DFT results

Task: estimate the r2SCAN meta-GGA result for Y2AlSi (Amm2).
Answer: bulk modulus B 79 GPa

Task: estimate the r2SCAN meta-GGA result for wurtsalt ZnZrN2.
Answer: bulk modulus B 193 GPa